First-principles data

AgHfTi2Se6(2-1-12) surface [P-31m] was studied in r²SCAN, where its work function φ equals 4.99 eV.
Ba2Nb4O7 [I4/mmm] was studied in the RPA on formation and cohesion (on r2SCAN's orbitals), where its RPA formation energy equals -2.65 eV/atom and its cohesive energy in the random-phase approximation equals 6.39 eV/atom.
V_{O}^{×} in Mn2Sc3AlO8 [P4_332] was studied in r2SCAN+U, where its net magnetic moment of the vacancy supercell relative to the pristine supercell equals 0.00 Bohr magnetons.
The (11-1) surface of Na3Cd2SbO6 [C2/m] was studied in r²SCAN, where its surface energy per unit area equals 0.95 J m-2.
Al2BiSb [R3m] was studied in r2SCAN+rVV10, where its formation energy equals -0.10 eV/atom.
Within r²SCAN, Ti4Os5Ge(10-1) surface [P2_1/m] is found to have a work function φ of 3.90 eV.
Within r²SCAN, V_{Tl}^{×} in TlScW2O8 [C2/c] is found to have a net magnetic moment of the vacancy supercell relative to the pristine supercell of 0.00 Bohr magnetons.
Within r²SCAN, Na8HfGe4Se12 [P2] is found to have a density ρ of 4.15 g cm⁻³, a formation energy with respect to competing phases of 32 meV per atom and a cohesive energy of 3.45 eV/atom.
Within r²SCAN, Ca2BiSbO6 [R3] is found to have a bulk modulus B0 of 112 GPa.
Within r²SCAN, H_{i} in Os2B3 [P-6m2] is found to have a binding energy for single-H insertion of -1.51 eV, a V(host + one H atom) − V(host) of 3.4 Å³ and a M_tot(host cell + one H atom) − M_tot(host cell) of 0.00 Bohr magnetons.
Within PBEsol, Cu in dilute solid solution in TaW3 [C2/m] is found to have a Cu solution energy E_sol of 1.86 eV, a Cu dissolution enthalpy under solute-saturated conditions of 1.86 eV, a change in crystal volume on incorporating a single copper impurity of -2.2 Å³ and a heat of solution at saturation minus that from the element of 0.00 eV.
Within r2SCAN with independent particles and HSE06's gap, Ca7Ta16TeO48 [I-42m] (gap: HSE06, wavelength: 589, thickness: 500) is found to have an α at λ = 589 nm of 0.92 per μm, a photovoltaic efficiency limit for an absorber thickness of 500 nm of 10.7 % and an ion-clamped dielectric constant within the independent-particle approximation (IPA) of 4.74.
Within r²SCAN, BaSc4Zr2GeC4 [P21/m] is found to have a formation energy of -0.73 eV/atom.
Cu2Mg10Zn13Te24 [Pm] was studied in r²SCAN, where its density ρ equals 4.82 g cm⁻³, its formation energy with respect to competing phases equals 30 meV per atom and its cohesive energy equals 2.72 eV/atom.
Within r²SCAN, ErRh3Si2 [Imma] (remark: 4f moments left out) is found to have a net magnetization of 0.00 μ_B/atom.
Ba23Pt11Au2O36 [Pm] was studied in r²SCAN, where its net magnetization equals 0.00 μ_B/atom.